When CaPtTe2Cl2 [P-3m1] is calculated with HSE06 with spin-orbit coupling where it matters, the electron effective mass is 0.54 m0. We ran HSE06 with spin-orbit coupling where it matters, over all directions on Tl₂SrTe₂ [P3̄m1, #164] and found that its electron effective mass is 0.41 m0. We ran r2SCAN, without spin-orbit coupling, over all directions on Sr₂OCl₂ [Ibam, #72] and found that its electron effective mass is 0.44 m0. We ran HSE06 with spin-orbit coupling where it matters, over all directions on BeTe [F4̄3m, #216] and found that its electron effective mass is 0.37 m0. When Zn₅BeSe₄Br₄ [P222, #16] is calculated with DFT-r2SCAN, the electron effective mass is 0.30 m0. We ran HSE06 with spin-orbit coupling where it matters, over all directions on AlGeS [R3̄m, #166] and found that its electron effective mass is 0.55 m0. We ran HSE06 with spin-orbit coupling where it matters, over all directions on ZnAlAsSe [R3m, #160] and found that its electron effective mass is 0.15 m0. When SnP₂O₇ [P6₃/m, #176] is calculated with DFT-r2SCAN, the electron effective mass is 0.66 m0.